First-principles data

bismuth oxyselenide [I4/mmm] by HSE06 with spin-orbit coupling → E$_{inv}$ (HSE06, negative for inverted bands) 1.62 eV, HSE06 band gap including spin–orbit coupling 0.85 eV, HSE06 topologically non-trivial gap 0.00 eV